Formula & Symmetry & System & Method & Remark & E$_{vac}$ − E$_{VBM}$ [eV] \\
\hline
BeGeN2 & I-42d & (110) surface, 5.9 Å film & DFT (PBEsol) & - & 6.04 \\
(110) Ba$_3$ZnN$_2$O surface & P4/mmm & 14.4 Å thick film & DFT (PBEsol) & - & 2.43 \\
(110) BeTlCl$_3$ surface & C2/m & 20.4 Å thick film & HSE06 hybrid DFT & - & 7.68 \\
(11$\bar{2}$0) InAl$_3$As$_3$Sb surface & R3m & 10.4 Å thick film & SCAN+rVV10 & - & 5.20 \\
(11$\bar{2}$0) Pb$_2$STe surface & R3m & 6.4 Å thick film & r²SCAN+rVV10+SOC & - & 4.84 \\
(100) BaCaTe$_4$ surface & P4/nbm & 13.8 Å thick film & r2SCAN meta-GGA & - & 4.71 \\
(100) Cu$_2$SiSe$_3$ surface & Cmc2$_1$ & 17.2 Å thick film & HSE06 hybrid DFT & - & 5.50 \\
(11$\bar{2}$0) CsYbS$_2$ surface & R$\bar{3}$m & 5.9 Å thick film & SCAN+rVV10 & 4f levels left out & 4.01 \\
W$_2$Mo$_3$S$_{10}$ & Cm & 2D sheet, 1L & rVV10 & - & 5.99 \\
BiAlTe3 & P21/m & (001) surface, 21.4 Å film & r²SCAN+D3(BJ)-ATM & - & 4.24 \\
HfPt2S3Se3 & Cm & sheet, 3 layers & optB86b-vdW & doubtful & 5.56 \\
SrInAlGe2 & P3m1 & (11-20) surface, 8.7 Å film & HSE12s & - & 3.74 \\